DFT results

Crystal & Space group & System & Theory & Result \\
\hline
Al$_{5}$GaP$_{6}$ & Cm, no. 8 & H$_{\mathrm{i}}^{×}$ center, 36-atom cell & PBE & calculated largest energy gap near the Fermi level 1.302 eV; calculated energy gap between occupied and unoccupied states 0.000 eV \\
ferroelectric orthorhombic zirconium dioxide & - & N$_{\mathrm{O}}$ center (3-fold site), 1 in 16 & PBEsol & net spin magnetization integrated over the cell 1 μ_B; largest local magnetic moment (spin contribution) 0.581 μ_B \\